Computed values

compound & case & method & Bader charge of reacting H (TS) [e] & Bader charge of reacting Hf (TS) [e] & Bader charge of reacting Br (TS) [e] \\
\hline
hydroxylated α-Al$_{2}$O$_{3}$(0001) surface (15.3 bridging OH nm⁻²) & reaction O-H* + HfBr4 → O-HfBr3* + HBr (first ligand exchange), 1.37 nm² cell & r2SCAN+rVV10 & 0.35 & 2.51 & -0.43 \\